DFT results

formula & system & functional & remark & forward intrinsic coercive field (maximum-slope estimate from the switching path) [MV/cm] & backward-switching intrinsic E_c, from the steepest gradient of the energy–polarization path [MV/cm] \\
\hline
polar Pca2₁ Hf0.5Zr0.5O2 with cation-site fractions of 6.25% Sr and 12.5% Nb & stress-free, one quasi-random Hf13Zr13Nb4Sr2O64 cell, uniform polarization reversal with oxygen crossing the cation planes, through Pbcm & r2SCAN & the same calculation in r2SCAN+rVV10 missed its lab check; real films switch at far lower fields & 14.2 & 16.6 \\
polar Pca2₁ ZrO2 with cation-site fractions of 6.25% Mg and 12.5% Ta & stress-free, one quasi-random Zr26Ta4Mg2O64 cell, uniform polarization reversal with oxygen crossing the cation planes, through Pbcm & PBEsol & the same calculation in r2SCAN+rVV10 missed its lab check; real films switch at far lower fields & 14.9 & 16.3 \\
polar Pca2₁ phase of Hf0.5Zr0.5O2 doped with N on 3.12% of anion sites and compensated by vacancies on 1.56% of O sites & (111) film at +2% biaxial strain, one quasi-random Hf16Zr16O61N2 cell, uniform polarization reversal with the polar and spacer layers swapping roles & r2SCAN & the same calculation in r2SCAN+rVV10 missed its lab check; real films switch at far lower fields & 8.1 & 4.8 \\
La-doped polar orthorhombic HfO2 (Pca2₁) with La on 6.25% of cation sites and charge-compensating vacancies on 1.56% of O sites & (111) film at -2% biaxial strain, one quasi-random Hf30La2O63 cell, uniform polarization reversal with the polar and spacer layers swapping roles & r2SCAN & the same calculation in r2SCAN+rVV10 missed its lab check; real films switch at far lower fields & 8.6 & 9.2 \\
polar orthorhombic (Pca21) HfO2 with Mg on 6.25% of the cation sites and compensating vacancies on 3.12% of the O sites & (111) film at -2% biaxial strain, one quasi-random Hf30Mg2O62 cell, uniform polarization reversal with oxygen crossing the cation planes, through Pbcm & PBEsol & the same calculation in r2SCAN+rVV10 missed its lab check; real films switch at far lower fields & 24.5 & 17.5 \\
Li and In co-doped wurtzite ZnO (25% and 25% of cation sites, respectively) & stress-free, one quasi-random Zn24Li12In12O48 cell, uniform polarization reversal through the layered hexagonal structure & PBEsol & the same calculation in r2SCAN+rVV10 missed its lab check; real films switch at far lower fields & 6.5 & 7.0 \\
wurtzite GaN with Zn on 8.33% of the cation sites and Hf on 8.33% of the cation sites & (0001) film at -2% biaxial strain, one quasi-random Ga40Zn4Hf4N48 cell, uniform polarization reversal through the layered hexagonal structure & r2SCAN & the same calculation in r2SCAN+rVV10 missed its lab check; real films switch at far lower fields & 43.6 & 42.9 \\
Na and Al co-doped wurtzite ZnO (4.17% and 4.17% of cation sites, respectively) & stress-free, one quasi-random Zn44Na2Al2O48 cell, uniform polarization reversal through the layered hexagonal structure & r2SCAN+rVV10 & this method missed its lab check; real films switch at far lower fields & 17.8 & 17.8 \\